DFT results

Compound  Space group  Case  Method  Remark  Result
amorphous SiO2 with 4.1 OH per nm²  -  N atom (in C6H18N3Ta; bonded to 2 C and Ta; one of 3 alike) of the adsorbed product of the step O-H* + O-Ta(NMe2)4* → (O)2Ta(NMe2)3* + HNMe2 (earlier: Ta(NMe2)5 binds at O-H and loses NMe2 as HNMe2), coverage 0.69 per nm²  r²SCAN on r²SCAN+rVV10 geometries  one small patch, and a learned potential made the glass; the surface is metastable, as it has a lower form; the product may have lower forms  Bader charge of N (ground state) -1.25 e; Bader charge of N (with the core hole, counting its charge) -1.18 e; adsorbate's gain of Bader electrons with the core hole (which overstates the charge transfer) 0.14; range of the initial-state N 1s shifts over the like atoms (highest less lowest) 0.51 eV
orthorhombic HfO2  No. 29  (Si_Hf–Zr_Hf) defect complex, charge -1, spin 1/2, about C1 symmetry, nucleus: O with 3 Hf at 2.08 to 2.14 Å, 2.61 Å from the atom with the most spin  DD-PBE0 on HSE06 geometries  the electron may be partly the host's own  isotropic ¹⁷O hyperfine coupling a -48.1 MHz; axial ¹⁷O hyperfine coupling b (A∥ = a + 2b) -5.07 MHz; quadrupole coupling eQVzz/h of ¹⁷O -1.23 MHz; net spin on the atom (in its Voronoi cell) 0.051 electrons
Si  -  (Ga_Si–S_Si) defect complex, charge 0, spin 1/2, about C3v symmetry, nucleus: S with 3 Si at 2.39 to 2.40 Å and 1 Ga at 2.59 Å, part of the defect, 2.39 Å from the atom with the most spin  r²SCAN on HSE06 geometries  probably depends on the cell's size; the isotropic part lacks core polarization  isotropic ³³S hyperfine coupling a 224 MHz; axial ³³S hyperfine coupling b (A∥ = a + 2b) 2.90 MHz
individual tungsten adatom on a two-monolayer pseudomorphic ruthenium film on Ir(111)  -  -  transition-state theory on r²SCAN+rVV10  not checked against measurements; the program warned about an electronic state; the added element's arrangement is assumed  rate per path of hopping in the easiest direction (25 °C) 120 s⁻¹; rate per path of hopping in the easiest direction (100 °C) 14000 s⁻¹; rate per path of hopping in the easiest direction (250 °C) 3.1e+06 s⁻¹; rate per path of hopping in the easiest direction (400 °C) 6.4e+07 s⁻¹
2H-WSe2  No. 194  P_Se, overall spin moment 1 μB when the defect charge is 0, 0 μB when it is -1  hybrid DFT (HSE06)  -  mass-weighted displacement ΔQ between the charge states (0/-1) 1.02 amu^½ Å; largest displacement of an atom between the charge states (0/-1) 0.04 Å
OH/H2O-terminated AlN(0001) (3:1, one adsorbate on each top Al atom)  -  Zr atom (bonded to 4 Cl, and to 3 O of the surface) of intact adsorbed ZrCl4, surface coverage 1.00 nm⁻²  r²SCAN ΔSCF on r²SCAN+rVV10 geometries  not checked against measurements; the slab has an unscreened polarization field; the surface is metastable, as it has a lower form; partly dissociated, with a bond stretched by over 18%; a bond of the surface opens; less sure for a transition metal in a compound  core-level Zr 3d5/2 binding-energy shift (relative to Zr bonded to 4 Cl in gaseous ZrCl4) -2.18 eV; initial-state part of the Zr 3d5/2 shift (relative to Zr bonded to 4 Cl in gaseous ZrCl4) -1.05 eV; final-state (screening) part of the Zr 3d5/2 shift (relative to Zr bonded to 4 Cl in gaseous ZrCl4) -1.13 eV
amorphous Ga-Zn-O with Ga:Zn = 1:1  -  Zn atom (bonded to 4 O; 3.34 Å from the defect) at an O vacancy with one H 2.5 Å away (charge -1; as H on metal; the missing O was bonded to 1 Ga and 2 Zn; the metals nearest to the vacant site are Ga at 1.6 Å, Zn at 1.7 Å, Zn at 2.2 Å, Ga at 2.9 Å and Ga at 3.3 Å)  DFT (r2SCAN)  not checked against measurements; a learned potential made the glass; metals trap two of the electrons; without the cell's charged background, about 0.2 eV higher per unit of positive charge; with the core hole its sign may differ  initial-state Zn 1s binding-energy shift (relative to its element's mean in the defect-free film) 0.30 eV; initial-state Zn 1s binding-energy shift (relative to the same atom without the defect) -0.11 eV
clean Ru(0001)  -  O atom (bonded to C and Hf, and to Ru of the surface; one of 3 alike) of intact adsorbed Hf(OEt)4, surface coverage 0.63 nm⁻²  r²SCAN ΔSCF on r²SCAN+rVV10 geometries  its lab check passed, but had no case like this  core-level O 1s binding energy (from the Fermi level, calibrated to one measured line) 530.98 eV